An ordered monolayer of the thiol C7H8S (R-SH → RS* + ½ H2, R = benzyl) on unfunctionalized TiN(100) (4.48 molecules per nm², 2 per cell) was studied in rev-vdW-DF2 (remark: this kind of calculation missed its lab check), where its monolayer thickness (from the uncoated surface's top atom to the molecules', not counting H) equals 7.1 Å.